Calculated properties

an isolated pair of neutral S and La atoms, lowest electronic state found, relative to the separate atoms by scalar-relativistic ωB97M-V (remark: not checked against measurements) -> potential energy of interaction with the atoms 2 Å apart -4.058 eV, potential energy of interaction with the atoms 2.2 Å apart -5.691 eV
isolated neutral As–Os diatomic system, lowest electronic state found, relative to the separate atoms by scalar-relativistic ωB97M-V (remark: not checked against measurements) -> potential energy of interaction with the atoms 0.35 Å apart 8609.3 eV, potential energy of interaction with the atoms 0.4 Å apart 5875.4 eV, potential energy of interaction with the atoms 0.45 Å apart 4142.3 eV, potential energy of interaction with the atoms 0.5 Å apart 2971.6 eV, potential energy of interaction with the atoms 0.6 Å apart 1552.3 eV, potential energy of interaction with the atoms 0.7 Å apart 858.8 eV
isolated neutral V–Cs diatomic system, lowest electronic state found, relative to the separate atoms by scalar-relativistic PBE0 (remark: not checked against measurements) -> potential energy of interaction with the atoms 0.7 Å apart 645.9 eV, potential energy of interaction with the atoms 0.8 Å apart 408.0 eV, potential energy of interaction with the atoms 0.9 Å apart 268.5 eV, potential energy of interaction with the atoms 1 Å apart 177.6 eV, potential energy of interaction with the atoms 1.1 Å apart 117.0 eV, potential energy of interaction with the atoms 1.2 Å apart 78.91 eV
an isolated pair of neutral Sn and Tl atoms, lowest electronic state found, relative to the separate atoms by scalar-relativistic PBE0 (remark: not checked against measurements) -> potential energy of interaction with the atoms 0.9 Å apart 543.3 eV, potential energy of interaction with the atoms 1 Å apart 347.1 eV, potential energy of interaction with the atoms 1.1 Å apart 223.9 eV
isolated neutral Ca–Mo diatomic system, lowest electronic state found, relative to the separate atoms by scalar-relativistic CCSD(T) (remark: not checked against measurements) -> potential energy of interaction with the atoms 1.4 Å apart 22.10 eV, potential energy of interaction with the atoms 1.5 Å apart 14.20 eV, potential energy of interaction with the atoms 1.6 Å apart 9.144 eV, potential energy of interaction with the atoms 2.4 Å apart 0.794 eV, potential energy of interaction with the atoms 2.6 Å apart 0.107 eV, potential energy of interaction with the atoms 2.8 Å apart -0.275 eV
isolated neutral Y–Xe diatomic system, lowest electronic state found, relative to the separate atoms by scalar-relativistic PBE0 (remark: not checked against measurements) -> potential energy of interaction with the atoms 1.4 Å apart 67.84 eV, potential energy of interaction with the atoms 1.5 Å apart 48.73 eV, potential energy of interaction with the atoms 1.6 Å apart 34.82 eV, potential energy of interaction with the atoms 1.8 Å apart 17.83 eV, potential energy of interaction with the atoms 2 Å apart 9.192 eV, potential energy of interaction with the atoms 2.2 Å apart 4.668 eV
isolated neutral Ta–Os diatomic system, lowest electronic state found, relative to the separate atoms by scalar-relativistic ωB97M-V (remark: not checked against measurements; lacks spin-orbit coupling, which matters here) -> potential energy of interaction with the atoms 1.8 Å apart -1.809 eV, potential energy of interaction with the atoms 2 Å apart -3.562 eV
isolated neutral Ar–Hg diatomic system, lowest electronic state found, relative to the separate atoms by scalar-relativistic ωB97M-V (remark: not checked against measurements) -> potential energy of interaction with the atoms 0.3 Å apart 8342.0 eV, potential energy of interaction with the atoms 0.35 Å apart 5623.7 eV, potential energy of interaction with the atoms 0.4 Å apart 3902.3 eV, potential energy of interaction with the atoms 0.45 Å apart 2770.2 eV, potential energy of interaction with the atoms 0.5 Å apart 2016.7 eV, potential energy of interaction with the atoms 0.6 Å apart 1142.9 eV
isolated neutral O–Cs diatomic system, lowest electronic state found, relative to the separate atoms by scalar-relativistic CCSD(T) (remark: not checked against measurements) -> potential energy of interaction with the atoms 1.1 Å apart 42.32 eV, potential energy of interaction with the atoms 1.2 Å apart 24.35 eV, potential energy of interaction with the atoms 1.3 Å apart 13.55 eV, potential energy of interaction with the atoms 1.4 Å apart 7.105 eV, potential energy of interaction with the atoms 1.5 Å apart 3.259 eV, potential energy of interaction with the atoms 1.6 Å apart 0.927 eV
isolated neutral Li–Te diatomic system, lowest electronic state found, relative to the separate atoms by scalar-relativistic ωB97M-V (remark: not checked against measurements) -> potential energy of interaction with the atoms 0.35 Å apart 911.6 eV, potential energy of interaction with the atoms 0.4 Å apart 654.6 eV, potential energy of interaction with the atoms 0.45 Å apart 487.2 eV, potential energy of interaction with the atoms 0.5 Å apart 372.2 eV, potential energy of interaction with the atoms 0.6 Å apart 224.5 eV, potential energy of interaction with the atoms 0.7 Å apart 137.1 eV
an isolated pair of neutral He and Ca atoms, lowest electronic state found, relative to the separate atoms by scalar-relativistic Hartree-Fock (remark: not checked against measurements) -> potential energy of interaction with the atoms 3.25 Å apart 0.139 eV, potential energy of interaction with the atoms 3.5 Å apart 0.090 eV, potential energy of interaction with the atoms 3.75 Å apart 0.058 eV
isolated neutral C–Ir diatomic system, lowest electronic state found, relative to the separate atoms by scalar-relativistic CCSD(T) (remark: not checked against measurements; lacks spin-orbit coupling, which matters here) -> potential energy of interaction with the atoms 1.4 Å apart -4.276 eV